Within RPBE//rev-vdW-DF2, the dissociation of adsorbed Ti(CH₃)Cl₃ into adsorbed Ti(CH₃)Cl₂ and Cl on the Si-terminated C54-TiSi₂(111) surface precovered with 3.7 N(CH₃)₂/nm² (cell cross-section 1.36 nm^2) (remark: the barrier may be far too high, as the path may not begin at the reactant's lowest pose; the saddle has no imaginary mode on a rigid slab; the surface itself rearranges; the layer rearranges into a higher form than its reference, and a lower one may exist; it binds differently on the clean surface) is found to have a TS energy shift, covered minus clean surface, gas-referenced of 2.38 eV.

Within rev-vdW-DF2, the step MoOCl₃* + B* → MoOCl₂* + BCl* on Mo(110) with a preadsorbed B coverage of 23.2 nm⁻² (cell cross-section 1.12 nm^2) (remark: this method missed its lab check on clean surfaces' barriers; the clean surface's value is doubtful) is found to have a TS energy shift, covered minus clean surface, gas-referenced of 0.81 eV.

the reaction Rh(hfac)(CO)2* → Rh(hfac)(CO)* + CO* on Rh(211) precovered with 1.1 hfac per nm² (1.78 nm² cell, hfac: hexafluoroacetylacetonate) was studied in rev-vdW-DF2 (remark: this method missed its lab check on clean surfaces' barriers; it binds differently on the clean surface), where its TS energy shift, covered minus clean surface, gas-referenced equals 0.55 eV.

the reaction Pt(CH2CHCH2)2* → Pt(CH2CHCH2)* + CH2CHCH2* on Si-terminated PtSi(011) (axes b < a < c) precovered with 17.7 Pt per nm² (cell cross-section 1.58 nm^2) was studied in rev-vdW-DF2 (remark: this method missed its lab check on clean surfaces' barriers; the surface itself rearranges; it binds differently on the clean surface), where its TS energy shift, covered minus clean surface, gas-referenced equals 0.27 eV.